compound, symmetry, case, theory, remark, theoretical Eg [eV], experimental value
Nb₃Ni₅Sb₅ (100) surface, "C2, monoclinic", 9.2 Å film, LDA, -, 0.00, -
ScPd6Sb, P4/mmm, -, r²SCAN, -, 0.00, -
orthorhombic CsMnO₄ (001) surface, -, 11.9 Å film, r2SCAN+rVV10, -, 2.38, -
As₂Se₃, "P3̄m1, trigonal", "freestanding sheet, 3 layers", PBEsol+D3(BJ), "doubtful: the k-points may have missed a band edge, or a crossing of bands", 0.54, "bulk As2Se3 (amorphous): optical gap = 1.73 eV (300 K, bulk glass)"